Computed values

In₄AlP₄As(100) surface (I4̄m2, tetragonal), 8.3 Å film
functional: r²SCAN
valence band maximum below the vacuum level: 5.35 eV

V₅Pd₇(100) surface (C2/m, monoclinic), 12.2 Å film
functional: optB88-vdW
remark: doubtful: it includes the strain energy of another functional's geometry
surface energy σ: 2.28 J/m^2

La3Zn8In3 (C2/m), neutral O interstitial, 28-atom cell
functional: GGA-PBEsol
electronic density of states near the Fermi level (within about 0.4 eV): 0.460 states/eV per atom

Fe₅AlSi₄(101) surface (P4/mmm, tetragonal), 5.4 Å film
functional: GGA-PBEsol
calculated energy band gap: 0.00 eV

Te₂As₂Se (R3̄m, rhombohedral)
functional: rVV10
remark: doubtful: the gap is so narrow that the bands may be inverted
effective mass of electrons: 0.07 mₑ

CaPdCd(010) surface (Pnma, orthorhombic), 8.6 Å film
functional: GGA-PBEsol
surface energy σ: 0.98 J/m^2

MnB4 (Pnnm), (010) surface, 16.0 Å film
functional: HSE
remark: doubtful
total magnetic moment per atom: 0.20 μB per atom

NbCrSi (P-62m), (10-10) surface, 11.4 Å film
functional: HSE
remark: doubtful: it includes the strain energy of another functional's geometry
surface energy σ: 2.05 J/m^2

Ca₂IrZn₆ (P3̄m1, trigonal)
functional: PET-OMat-S (machine-learned potential)
isotropic shear modulus μ (Hill approximation): 22.88 GPa
isotropic Young's modulus in the Voigt–Reuss–Hill (VRH) scheme: 61.35 GPa
second-order elastic constant C11: 97.31 GPa
second-order elastic constant C12: 35.81 GPa
second-order elastic constant C13: 55.83 GPa
second-order elastic constant C33: 90.34 GPa

Au₂Ag₃ (C2/m, monoclinic)
functional: r²SCAN
average volume per atom: 17.4 Å^3/atom

RbAgF₂(101̄0) surface (R3̄m, rhombohedral), 7.1 Å film
functional: GGA-PBEsol
E_vac − E_CBM: 3.12 eV

MgCu₂GeSe₄(100) surface (I4̄2m, tetragonal), 14.3 Å film
functional: r2SCAN+D3(BJ)
surface energy σ: 0.99 J/m^2